Calculated properties

| Compound | Space group | Case | Method | Remark | Result | measured |
|---|---|---|---|---|---|---|
| Sn2GeTeSe3 | P1 | P1 order with 46% unlike pairs | BEEF-vdW | - | density of states within about 0.4 eV of the Fermi level 0.355 states/eV per atom | - |
| La₂PdZnAs₂O₂ | P4̄m2 | - | HSE06 | - | density of states within about 0.2 eV of the Fermi level 0.323 states/eV per atom | - |
| LiSr₂AuO₄ | P4/mmm | +2% biaxial strain in the (001) plane | TASK | - | mean electron effective mass 1.42 m_e | - |
| CsAcSe₂ | P6₃/mmc | - | r2SCAN | - | bulk modulus 31 GPa | - |
| BaFe₂As₄O₁₄ | C2/c | - | MACE-MPA-0 (machine-learned potential) | not the ground state | volume 14.7 Å³/atom | - |
| α-As | - | at 2 GPa | TM | - | density of states within about 0.2 eV of the Fermi level 0.067 states/eV per atom | - |
| Na2Se5 | C2/m | +2.25% shear strain between [001] and [010] | PBEsol | - | onset of strong absorption (10 per μm) 0.846 eV; reflectance at 589 nm 48.66 %; refractive index at 589 nm 3.862; extinction coefficient at 589 nm 2.540; refractive index at 193 nm 1.509; extinction coefficient at 193 nm 1.426 | - |
| TiTaNiGa5 | P4/mmm | on the lattice of TiTaNiAl5 | r2SCAN | - | bulk modulus 129 GPa | - |
| DyAgCu₄ | F4̄3m | - | PBEsol | - | density of states within about 0.2 eV of the Fermi level 1.446 states/eV per atom; spin polarisation near the Fermi level -60.91 %; largest spin moment on one atom 4.766 μB | - |
| BaS | P6₃mc | - | r2SCAN | doubtful: the cell is unstable against strain in DFT | elastic constant C11 35.63 GPa; elastic constant C12 55.32 GPa; elastic constant C13 7.09 GPa; elastic constant C33 45.58 GPa; elastic constant C44 10.16 GPa | - |
| Na₂CdSnCl₆ | R3 | - | DD-r2SCANH | - | calculated band gap 4.76 eV | - |
| D019 Mn₃Ga | - | - | HSE06 | - | net magnetic moment 3.16 μB/atom | saturation moment per atom 0.015 μB (Ni3Sn type (D0_19), 0 K, from saturation magnetization) |
| ordered WSi₁.₅Ge₀.₅ | Amm2 | - | PBEsol | - | formation energy -0.06 eV/atom | - |
| Mo3C2 | P4/mbm | - | r2SCAN+rVV10 | - | calculated band gap 0.00 eV | Mo3C2 (complex hexagonal, P63/mmc): band gap 0 eV (a metal, no gap) |
| Sc₂TaNbO₈ | Pnc2 | at 4 GPa | r2SCAN | - | volume 11.4 Å³/atom | - |
| CoNiAl | I4mm | - | revTPSS | - | density of states within about 0.2 eV of the Fermi level 1.236 states/eV per atom; mean Fermi velocity 2.049 10⁵ m/s; spin polarisation near the Fermi level -64.00 %; largest spin moment on one atom 1.104 μB | - |